{"formula": "BiSb3Te6", "sg": "Cm", "case": "neutral Te vacancy (site 4 of 6), 30-atom cell, from the pure elements", "xc": "MS2", "remark": "doubtful: it includes the strain energy of another functional's geometry", "formation energy [eV]": 1.42}
{"formula": "Nb2CO2Se", "sg": "P21", "case": "neutral Nb vacancy (next to 1 C and 3 O), 24-atom cell, from the pure elements", "xc": "DFT (PBEsol)", "formation energy [eV]": 4.44}
{"formula": "Al4As3Sb", "sg": "Cm", "case": "neutral Al vacancy (site 4 of 4), under +1.2% of biaxial strain in the (10-10) plane (on the ordered crystal's own axes), 32-atom cell, from the pure elements", "xc": "DFT (PBE)", "remark": "doubtful: it includes the strain energy of another functional's geometry", "formation energy [eV]": 2.96}
{"formula": "MnZn", "sg": "No. 221", "case": "neutral missing Mn atom, manganese-rich, 32 atoms/cell", "xc": "DFT (PBEsol)", "formation energy [eV]": 0.50}
{"formula": "Au₂Ag", "sg": "No. 71", "case": "neutral missing Ag atom, silver-rich, 27 atoms/cell", "xc": "DFT (PBEsol)", "formation energy [eV]": 0.79}
{"formula": "GaAlO₃", "sg": "No. 155", "case": "neutral missing O atom (site 2 of 2), 40 atoms per supercell, pure elements as reference", "xc": "PBEsol+D3(BJ)", "remark": "doubtful: it includes the strain energy of another functional's geometry", "formation energy [eV]": 6.68}
{"formula": "Li₂VAlO₄", "sg": "No. 59", "case": "neutral Li-on-vanadium antisite defect, 32 atoms per supercell, pure elements as reference", "xc": "WC", "remark": "doubtful: it includes the strain energy of another functional's geometry", "formation energy [eV]": -1.78}
{"formula": "Sc5InN6", "sg": "Cmmm", "case": "neutral H interstitial, 24-atom cell, from the pure elements", "xc": "MACE-MPA-0 (machine-learned potential)", "formation energy [eV]": 0.67}
{"formula": "Ga2AlPAs2", "sg": "P3m1", "case": "neutral Cu interstitial, 24-atom cell, from the pure elements", "xc": "PET-OMat-S (machine-learned potential)", "formation energy [eV]": 1.50}
{"formula": "Sr₄Bi₃", "sg": "No. 220", "case": "neutral Sr-on-Bi antisite defect, bismuth-rich, 28 atoms/cell", "xc": "PET-OMat-S (machine-learned potential)", "formation energy [eV]": 2.73}
{"formula": "In₂Ga₃PAs₄", "sg": "No. 8", "case": "neutral missing Ga atom (site 1 of 3), 30 atoms per supercell, pure elements as reference", "xc": "MACE-MPA-0 (machine-learned potential)", "formation energy [eV]": 2.46}
{"formula": "SnSi₅Ge₆", "sg": "No. 156", "case": "neutral missing Ge atom (site 2 of 6), 48 atoms per supercell, pure elements as reference", "xc": "DFT-LDA", "remark": "doubtful: it includes the strain energy of another functional's geometry", "formation energy [eV]": 1.27}
{"formula": "LaNiSi", "sg": "No. 109", "case": "neutral missing Ni atom, 30 atoms per supercell, pure elements as reference", "xc": "r2SCAN meta-GGA", "remark": "doubtful: it includes the strain energy of another functional's geometry", "formation energy [eV]": 1.22}
{"formula": "rock salt InP", "case": "neutral In-on-P antisite defect, indium-rich, 32 atoms/cell", "xc": "PBE+D3(BJ)", "remark": "doubtful: it includes the strain energy of another functional's geometry", "formation energy [eV]": 0.38}
{"formula": "LiTiO₂", "sg": "No. 141", "case": "neutral Li-on-Ti antisite defect, 32 atoms per supercell, pure elements as reference", "xc": "r2SCAN meta-GGA", "remark": "doubtful: it includes the strain energy of another functional's geometry", "formation energy [eV]": 0.10}
{"formula": "MgAg2", "sg": "C2/m", "case": "neutral Ag vacancy (site 3 of 3), 36-atom cell, Ag-rich", "xc": "AM05", "remark": "doubtful: it includes the strain energy of another functional's geometry", "formation energy [eV]": 1.18}